Computed values

crystal, symmetry, system, method, surface energy γ [J m-2]
La2ZnO4, C2/m, "(001) surface, ending in O over La", r2SCAN meta-GGA, 0.61